Calculated properties

PBEsol ΔSCF on r2SCAN+rVV10 geometries run on bare amorphous Al2O3, C atom (in C4H12NSi; bonded to 3 H and Si; one of 2 alike) of reacted SiMe3(NMe2) (split into C4H12NSi (on Al and O) and CH3 (on Al)), coverage 0.90 per nm² (remark: its lab check passed, but had no case like this; one small patch, and a learned potential made the glass; other products may be lower) finished: core-level C 1s binding energy (from the vacuum level of the adsorbate-free surface, calibrated to one measured line) = 290.24 eV
PBEsol ΔSCF on r2SCAN+rVV10 geometries run on α-cristobalite SiO2(101) slab with single (Q3) silanols at a coverage of 4.9 nm⁻², C atom (in C10H24N3O3W; bonded to 3 H and N) of the adsorbed product of the step O-W(NtBu)2(NMe2)* + O3 → O-W(NtBu)2(NMeCH2-OOOH)* (earlier: W(NtBu)2(NMe2)2 binds at O-H and loses NMe2 as HNMe2), coverage 0.61 × 10¹⁴ cm⁻² (remark: its lab check passed, but had no case like this; the product may have lower forms) finished: core-level C 1s binding energy (from the vacuum level of the adsorbate-free surface, calibrated to one measured line) = 291.17 eV
r2SCAN ΔSCF on r2SCAN+rVV10 geometries run on Cu(111) (clean surface), C atom (in CH3; bonded to 3 H, and to 3 Cu of the surface) of the adsorbed product of the step InMe3 → InMe2* + Me*, coverage 1.14 × 10¹⁴ cm⁻² (remark: its lab check passed, but had no case like this; the product may have lower forms) finished: core-level C 1s binding energy (from the Fermi level, calibrated to one measured line) = 283.59 eV
PBEsol ΔSCF on r2SCAN+rVV10 geometries run on W(110) (clean surface), C atom (in C4H10O2P; bonded to 2 H and 2 C; one of 2 alike) of reacted BuPO3H2 (split into C4H10O2P (on W) and OH (on W)), coverage 0.67 × 10¹⁴ cm⁻² (remark: its lab check passed, but had no case like this; other products may be lower) finished: core-level C 1s binding energy (from the Fermi level, calibrated to one measured line) = 284.53 eV